Calculated properties

Task: estimate the r2SCAN result for GeO2 (space group Fm-3m) (remark: doubtful: it includes the strain energy of another functional's geometry).
Answer: relative total energy (P3221 phase taken as zero) 682.4 meV/atom